{"formula": "monoclinic HfO2", "sg": "P21/c", "case": "C on O's site next to Ti on Hf's site, charge +1, spin 1/2, on the O site with 3 Hf at a mean 2.08 Å, about C1 symmetry, nucleus: Ti with 1 C at 1.96 Å and 6 O at 1.99 to 2.23 Å, part of the defect, 1.96 Å from the atom with the most spin", "xc": "r²SCAN on HSE06 geometries", "remark": "transition-metal guests' couplings missed their lab check; this charge is never the stable one; the orbital term is left out, and may be large; in a test radical the isotropic part was over 25% off the all-electron value", "axial ⁴⁷Ti hyperfine coupling b (A∥ = a + 2b) [MHz]": 2.52}